Simulation summary

(110) orthorhombic ordered Cs0.75Na0.25Pb surface (No. 63), 2 Cs termination above Pb, from the bulk band edges by r2SCAN → conduction band minimum below the vacuum level 1.47 eV
Y2Mo1.5Mn0.5O7 (Fd-3m), random alloy by HSE06 → theoretical band gap Eg 1.19 eV
monoclinic ordered SrSe0.2S0.8 (No. 12), N_S center, Wyckoff site 4i, x = 0.2, y = 0, z = 0.3 by r²SCAN+rVV10 with HSE06 band edges (remark: further charges may be stable) → full width at half maximum of the emission band at room temperature for hole capture at charge -1 0.47 eV
BaHI3O9 (P21/c), interstitial Ba by r²SCAN with HSE06 band edges (remark: further charges may be stable) → charge-state transition level (0/2+) referenced to the VBM 2.66 eV, charge-state transition level (0/2+) under the CBM 2.08 eV
GeSi2As3 (C2/m), Se on As's site, site 4i at 0.04 0 0.33 by r²SCAN+rVV10 with HSE06 band edges → ZPL position for hole capture by a center of charge 0 1.01 eV, relaxation energy for hole capture in charge state 0 0.36 eV, mean energy of the phonons coupled to hole capture by a centre of charge 0 18 meV, S (Huang–Rhys, lower bound) for h⁺ capture at q = 0 20.6, classical activation barrier to radiationless hole capture at a centre of charge 0 0.29 eV, Eem (radiative h⁺ capture, initial charge 0) 0.65 eV
BiIn3Te2 (I4/mmm), (101) surface, ending in half a plane of Bi over In by r²SCAN+rVV10 → outward relaxation of surface Bi atoms relative to the slab center 0.09 Å
BaSb2O6 (P-31m), (0001) surface, ending in half a plane of Ba over 3 O, from the bulk band edges by r2SCAN → conduction band minimum below the vacuum level 1.07 eV
2H-MoS2 (No. 194), Ag_Mo center by r²SCAN+rVV10 with HSE06 band edges → charge-state transition level (1−/0) referenced to the VBM 0.62 eV, charge-state transition level (1−/0) under the CBM 0.85 eV, charge-state transition level (2−/1−) referenced to the VBM 1.12 eV, charge-state transition level (2−/1−) under the CBM 0.35 eV
hexagonal SrAl2O4 (No. 173), F_O center, 6c site (0.09, 0.37, 0.51), most favorable growth conditions for this defect by r²SCAN with HSE06 band edges → formation energy in the +1 charge state with the Fermi level at the valence band maximum -2.96 eV, formation energy in the -1 charge state with the Fermi level at the valence band maximum 6.95 eV
cubic ordered In0.875Al0.125P (No. 216), Si_Al center, in the growth environment that most promotes this defect by r²SCAN+rVV10 with HSE06 band edges → formation energy in the +1 charge state with the Fermi level at the valence band maximum -0.60 eV, formation energy in the 0 charge state with the Fermi level at the valence band maximum 1.08 eV
cubic ZnRh2O4 (No. 227), Rh_Zn center by r²SCAN with HSE06 band edges → charge-state transition level (1−/0) referenced to the VBM 2.31 eV, charge-state transition level (1−/0) under the CBM 0.59 eV
orthorhombic PdS2, H_i center, in the growth environment that most promotes this defect by r²SCAN+rVV10 with HSE06 band edges → defect formation energy E^f for a mid-gap Fermi level 1.51 eV